First-principles data

Q: What does DFT (PBEsol) give for TaAlF5 (Immm, no. 71) (remark: doubtful: a missing or small moment may come from starting with too little spin, or none)?
A: The V/N is 12.7 Å^3/atom.

Q: What does SCAN+rVV10 give for Hg4SSe2Te (I-42m) (remark: doubtful: it includes the strain energy of another functional's geometry)?
A: The energy difference ΔE with respect to the P-4m2 ordered configuration is 1.370 meV atom⁻¹.

Task: estimate the PET-MAD-S 1.6 (machine-learned potential) result for Zn2In2GaGe (P1, no. 1) (under biaxial strain of +0.8% in the (001) plane) (remark: doubtful).
Answer: V/N 20.2 Å^3/atom

Task: estimate the DFT (PBEsol) result for Pd8Sn3Pb (Pm) (-1% uniaxial strain along [100]).
Answer: V/N 16.7 Å^3/atom

Task: estimate the DD-r2SCANH result for chalcopyrite CuBSe2 (I-42d).
Answer: computed E_g 2.40 eV

Task: estimate the r2SCAN meta-GGA result for Mn2TiS4 (Cm, no. 8) (under biaxial strain of -1.6% in the (001) plane).
Answer: density of states within about 0.2 eV of the Fermi energy 0.321 states/eV per atom, near-E_F spin polarization 44.98 %, max. atomic spin moment m_s 4.285 μ_B, elastic strain energy 3.780 meV atom⁻¹ and average of the two in-plane principal stresses (tension taken as positive) -1.802 GPa

Q: What does r2SCAN meta-GGA give for K2MnCl4Br2 (I4/mmm, no. 139) (+2.4% strain along [001], no Poisson relaxation)?
A: The average electron effective mass is 0.70 m_e.

Q: What does HSE06 hybrid DFT give for MgCdZnPbS4 (I-4, no. 82) (cell parameters taken from MgCdZnHgS4)?
A: The mean NN distance is 2.396 angstrom and the average Pb-site bond length (4 nearest neighbors) is 2.758 angstrom.